Ga2O3 with an amorphous structure, O atom (bonded to 3 Ga; 2.86 Å from the defect) at an O vacancy with one H 3.0 Å away (charge -1; as H on metal; the missing O was bonded to 3 Ga; the metals nearest to the vacant site are Ga at 1.5 Å, Ga at 1.8 Å, Ga at 2.3 Å, Ga at 3.2 Å and Ga at 3.5 Å); DFT-r2SCAN (remark: such values missed their lab check; a learned potential made the glass; metals trap two of the electrons); quadrupole coupling C_Q of ¹⁷O: 5.06 MHz; field-gradient asymmetry η: 0.37
hydroxylated bixbyite Y2O3(111) (3.1 bridging OH/nm²) after adsorption of 1.0 HF/nm², 1.94 nm² cell; r2SCAN+rVV10 (remark: a rebuilt layer, which a real surface needn't reach); shift of the vacuum level from the unmodified surface (against the potential deep in the slab): -0.12 eV
one Na atom on free-standing pristine monolayer 1H-WSe2, at 2% biaxial tension; rev-vdW-DF2 on r2SCAN+rVV10 geometries (remark: not checked against measurements); barrier to pass through the sheet from where it lands: 5.02 eV
RuOF4 + SiH2I2 → RuOF3I + SiH2FI (gas-phase ligand exchange); transition-state theory with Eckart tunneling on CCSD(T)//ωB97X-D3(BJ) (remark: not checked against measurements; its basis overbinds saddles with such heavy atoms, so the barrier is probably too low); log10 of the rate constant in cm³ molecule⁻¹ s⁻¹ (100 °C, high-pressure limit): -17.0; log10 of the rate constant in cm³ molecule⁻¹ s⁻¹ (200 °C, high-pressure limit): -16.5; log10 of the rate constant in cm³ molecule⁻¹ s⁻¹ (300 °C, high-pressure limit): -16.2; log10 of the rate constant in cm³ molecule⁻¹ s⁻¹ (400 °C, high-pressure limit): -16.0
one Na adatom on bare α-quartz SiO2(0001) with a siloxane-closed (Si–O–Si) termination; transition-state theory on rev-vdW-DF2 (remark: the same calculation in r2SCAN+rVV10 missed its lab check on barriers; the search for paths was incomplete; a saddle lies slightly off the traced path; the prefactor is assumed, and may be tenfold off; only a scale, as the barrier is under 3 kT); rate per path of hopping in the second easiest direction (400 °C): 1.1e+12 s⁻¹
amorphous In-Zn oxide (In:Zn = 5:1), In atom (bonded to 5 O; 3.41 Å from the defect) at interstitial H (charge -1; as a hydroxyl; nearest metals Zn at 2.5 Å, In at 2.6 Å, In at 2.9 Å, In at 2.9 Å and In at 3.0 Å); HSE06 on r2SCAN geometries (remark: such values missed their lab check, which had only other elements; a learned potential made the glass; it may ionize in a larger cell; metals trap two of the electrons, and in HSE06 such forms are almost never as stable as charge +1); quadrupole coupling C_Q of ¹¹⁵In: 229 MHz
amorphous In-Ga-Zn oxide (In:Ga:Zn = 1:2:1), Ga atom (with a share of the trapped electrons; neighbours O at 1.89, 1.92 and 2.00 Å; nearest metal In at 2.75 Å; 1.61 Å from the defect) at an O vacancy with one H 2.3 Å away (charge -1; as H on metal; the missing O was bonded to 1 In, 2 Ga and 1 Zn; the metals nearest to the vacant site are Ga at 1.6 Å, In at 1.7 Å, Ga at 2.5 Å, Zn at 2.6 Å and In at 3.7 Å); LAK ΔSCF on r2SCAN geometries (remark: not checked against measurements; a learned potential made the glass; metals trap two of the electrons, and in HSE06 such forms are almost never as stable as charge +1; without the cell's charged background, about 0.2 eV higher per unit of positive charge); core-level Ga 2p binding-energy shift (relative to its element's mean in the defect-free film): -0.91 eV
Ga vacancy near the interface of SiO2 on the polar faces of GaN, 0.6 Å into the GaN from interface 1, the Ga face, (0001), of GaN against SiO2, at a site bonded to 3 N + 1 O; DFT-HSE06 (remark: one site in one model; the carrier is trapped on other atoms nearby); net spin moment (charge state 0): 1 μB; shortest distance across the vacancy, N-N (charge state 0): 1.09 Å; largest Hirshfeld spin of one atom, on Ga (charge state 0): 0.43 μB
amorphous In-Zn oxide (In:Zn = 1:2), Zn atom (with a share of the trapped electrons; neighbours O at 1.94, 1.99 and 2.17 Å; nearest metal Zn at 2.44 Å; 1.83 Å from the defect) at an O vacancy holding one H (charge -1; as H on metal; the missing O was bonded to 4 Zn; nearest metals Zn at 1.8 Å, Zn at 1.8 Å, Zn at 2.0 Å, Zn at 2.1 Å and Zn at 2.9 Å); LAK ΔSCF on r2SCAN geometries (remark: not checked against measurements; a learned potential made the glass; it may ionize in a larger cell; metals trap two of the electrons, and in HSE06 such forms are almost never as stable as charge +1; without the cell's charged background, about 0.2 eV higher per unit of positive charge); core-level Zn 2p binding-energy shift (relative to its element's mean in the defect-free film): 0.17 eV
alpha-quartz GeO2, Sn_Ge; DD-RSH-CAM (remark: this charge state isn't settled); distance from the Sn atom to its nearest neighbour, O (charge +2): 1.87 Å; displacement of the Sn atom from the lattice site (charge +2): 0.33 Å
rock-salt MgO, Na_Mg–V_Mg, charge 0, spin 3/2, about Cs symmetry, nucleus: O with 6 Mg at 2.09 to 2.16 Å, 2.77 Å from the atom with the most spin; r2SCAN on HSE06 geometries; quadrupole coupling eQVzz/h of ¹⁷O: -1.53 MHz; net spin on the atom (in its Voronoi cell): 0.087 electrons
baddeleyite (ZrO2), Y_Zr–Y_Zr, charge -1, spin 1/2, about C1 symmetry, nucleus: Zr with 7 O at 2.06 to 2.24 Å, 2.12 Å from the atom with the most spin; DD-PBE0 on HSE06 geometries (remark: this charge is never the stable one); quadrupole coupling eQVzz/h of ⁹¹Zr: -14.0 MHz; net spin on the atom (in its Voronoi cell): -0.017 electrons
bilayer of WSiGeN4 (N-Ge-N-W-N-Si-N from the bottom) on MoSi2N4 in AbBcBbA CbBaBbC stacking, sites lettered from the bottom, anions in capitals, strained to a common lattice; rev-vdW-DF2 (remark: not checked against measurements); energy relative to AbBcBbA BaAcAaB stacking: 34.84 meV per unit cell; interlayer spacing between the facing atomic planes: 3.059 Å; electrostatic potential step (vacuum above minus below): 531.5 mV; interlayer shear mode of rigid layers: 9.1 cm-1; interlayer breathing mode of rigid layers: 26.8 cm-1
CoSi2 (Fm-3m), Al on Si's site near Si on Co's site; RPBE (remark: not checked against measurements); formation energy relative to that of Al on Co's site: -0.56 eV
intermediate of the gas-phase ligand exchange Co(Me-amd)2 + SiH2Cl2 → Co(Me-amd)Cl + SiH2ClN(C(CH3)(NCH3))(CH3), quartet, with both the old and the new bonds; Me-amd: N,N'-dimethylacetamidinate; PW6B95-D3(BJ)//ωB97X-D3(BJ) (remark: not checked against measurements); enthalpy at 298 K relative to the separated reactants: -49.2 kJ/mol
wurtzite AlN (P63mc), Be on Al's site next to C on N's site, charge +4, C1 symmetry, local vibrational mode: the highest of 3, mainly a stretch of N-C; HSE06 at r2SCAN's lattice; harmonic wavenumber (72-site cell, one k-point): 1233 cm-1
bare Cu(110), ordered monolayer of the carboxylic acid C19H38O2 (R-COOH → RCOO* + ½ H2, R = octadecyl), 4.46 molecules per nm², 2 per cell; optB88-vdW on rev-vdW-DF2 geometries (remark: this kind of calculation missed its lab check; such changes were mostly too negative; noisy by about 0.05 eV; a thicker slab binds a little more weakly); change in work function on coating: -0.32 eV
w-AlN:Y with Y at 8.33% of cation sites, (0001) film at -2% biaxial strain, one quasi-random Al44Y4N48 cell, uniform polarization reversal through the layered hexagonal structure; DFT (LDA) (remark: the same calculation in r2SCAN+rVV10 missed its lab check; real films switch at far lower fields); intrinsic coercive field from the path's steepest slope (forward): 43.2 MV/cm; intrinsic coercive field from the path's steepest slope (backward): 43.1 MV/cm
gas-phase TS for protolytic formation of PH2SiHI2 from SiH2I2 and PH3 with release of H2, singlet path; ωB97X-D3(BJ); Si-H distance (breaking bond): 1.80 Å; Si-H Mayer bond order (breaking bond): 0.46; H-P distance (breaking bond): 1.54 Å; H-P Mayer bond order (breaking bond): 0.67; Si-P distance (forming bond): 2.25 Å; Si-P Mayer bond order (forming bond): 0.97
amorphous indium gallium zinc oxide with an atomic ratio of In:Ga:Zn = 3:1:2, O atom (bonded to 1 In, 1 Ga and 2 Zn; 2.89 Å from the defect) at an O vacancy (charge +2; the missing O was bonded to 1 In, 2 Ga and 1 Zn; nearest metals Zn at 2.2 Å, Ga at 2.3 Å, Ga at 2.4 Å, In at 2.5 Å and Zn at 3.4 Å); DFT-r2SCAN (remark: such values missed their lab check; a learned potential made the glass); quadrupole coupling C_Q of ¹⁷O: -2.88 MHz; field-gradient asymmetry η: 0.47
bare GaAs(110), C atom (in C6H14N; bonded to H, N and 2 C; one of 2 alike) of the adsorbed product of the step SiH3(NiPr2) → SiH3* + NiPr2*, coverage 0.74 per nm²; PBEsol ΔSCF on r2SCAN+rVV10 geometries (remark: not checked against measurements; the product may have lower forms); core-level C 1s binding-energy shift (relative to C bonded to H, N and 2 C in gaseous SiH3(NiPr2)): -1.58 eV
rutile SnO2, Cd_Sn, charge 0, spin 1, about D2h symmetry, nucleus: O with 2 Sn at 2.04 Å and 1 Cd at 2.12 Å, 3.02 Å from the atom with the most spin, mean of 2 alike; DFT-HSE06; principal ¹⁷O hyperfine value (smallest in size): -3.95 MHz; principal ¹⁷O hyperfine value (middle in size): -4.77 MHz; principal ¹⁷O hyperfine value (largest in size): -61.9 MHz; core-polarization part of the isotropic ¹⁷O hyperfine coupling: 16.3 MHz
bare a-HfO2, surface O atom (bonded to H and 2 Hf; donating an H bond to O; 0.2 Å above the adsorbate-free surface's top heavy atom) beside reacted EtOH (split into C2H5O (on Hf) and H (on O)), coverage 0.84 per nm²; r2SCAN ΔSCF on r2SCAN+rVV10 geometries (remark: its lab check passed, but had no case like this; one small patch, and a learned potential made the glass; other products may be lower); core-level O 1s binding energy (from the vacuum level of the adsorbate-free surface, calibrated to one measured line): 536.96 eV; core-level O 1s binding-energy shift (relative to the substrate's own line): 1.36 eV; initial-state part of the O 1s shift (relative to the substrate's own line): 0.53 eV; final-state (screening) part of the O 1s shift (relative to the substrate's own line): 0.83 eV
wurtzite GaN (P63mc), Na on Ga's site, charge -1, Cs but nearly C3v symmetry, local vibrational mode: the 2nd highest of 8, mostly of atoms other than the defect's Na; RPBE at r2SCAN's lattice (remark: may lie within the host's longitudinal optical band); harmonic wavenumber: 735 cm-1
gaseous Hf(MeCp)2(OMe), name: methoxobis(methylcyclopentadienyl)hafnium; G0W0@ωB97X-D3(BJ)//ωB97X-D3(BJ) (remark: not checked against measurements); binding energy of occupied level 13 (counted from the highest, with levels of like energy grouped): 14.3 eV; binding energy of occupied level 14 (counted from the highest, with levels of like energy grouped): 14.5 eV; binding energy of occupied level 15 (counted from the highest, with levels of like energy grouped): 14.9 eV; binding energy of occupied level 16 (counted from the highest, with levels of like energy grouped): 14.9 eV; binding energy of occupied level 17 (counted from the highest, with levels of like energy grouped): 16.5 eV; binding energy of occupied level 18 (counted from the highest, with levels of like energy grouped): 17.5 eV
gas-phase abstraction pathway from Ta(CH3)3Cl2 + CH3 to Ta(CH3)3Cl + CH3Cl; ωB97X-D3(BJ); Hirshfeld charge on the Ta in the first product: 0.62 e; C-Cl distance (new bond in the second product): 1.77 Å; C-Cl Mayer bond order (new bond in the second product): 0.97; Hirshfeld charge on the C in the second product: -0.08 e
GaF3(01-12) at its sixfold site, reaction Ga* + 3 F* + 2 Sn(acac)2(g) → Ga vacancy + GaF(acac)2(g) + 2 SnF(acac)(g) at a top Ga atom (originally bonded to 6 F), 2.01 nm² cell; HSE06-D3(BJ)//r2SCAN+rVV10 (remark: r2SCAN+rVV10 missed its lab check on which materials etch); overall reaction energy per atom removed: 2.59 eV
CF2C(O)CHC(CF3)O adsorbed on Al/Cu-terminated θ-CuAl2(101); rev-vdW-DF2; net Bader charge on the adsorbate: -1.83 e; work function change on adsorption (one adsorbate per 1.88 nm²): 0.08 eV; highest harmonic wavenumber of the adsorbate: 3136 cm-1
[Zr(C4H2O4)(OH)2(H2O)2] in water, distorted octahedral, singlet, ligand bound by 2 carboxyl O; ligand, in any protonation state: maleate; B3LYP-D4/C-PCM with no outer waters; highest harmonic wavenumber: 3842 cm-1
hydroxylated α-Al2O3(0001), with 5.1 terminal OH and 5.1 bridging OH per nm², recoil ejection of Al(OH) from the surface, kick along the outward normal to the group Al(OH) as a whole, which has 3 Al-O bonds to the surface and whose Al lies 2.31 Å below the highest atom, 1.37 nm² cell at 0 K, one trajectory after a recoil of 14.98 eV; r2SCAN molecular dynamics; rise of the Al(OH) (at 6.62 fs): 0.52 Å; rise of the Al(OH) (at 13.56 fs): 1.01 Å; rise of the Al(OH) (at 23.37 fs): 1.55 Å; rise of the Al(OH) (at 35.37 fs): 2.01 Å; rise of the Al(OH) (at 54.87 fs): 2.53 Å; rise of the Al(OH) (at 80.32 fs): 3.02 Å
otherwise hydrogen-covered germanium (110) surface, reaction GeH3* + H* → GeH2* + H2(g) (elimination from an adsorbed fragment; the group's H leaves with the other site's H) at two bonded surface atoms (Ge-GeH3 and Ge-H), 1.36 nm² cell; r2SCAN+rVV10 (remark: not checked against measurements); activation barrier: 1.93 eV
the gas-phase dissociative ionization e⁻ + Cr(CO)5(PH3) → Cr(CO)4(PH3)⁺ + CO + 2 e⁻; PBE0-D3(BJ)//ωB97X-D3(BJ) (remark: not checked against measurements; the double hybrid and the other functionals disagree; a ground state's spin is unsure); thermochemical threshold energy at 0 K: 9.09 eV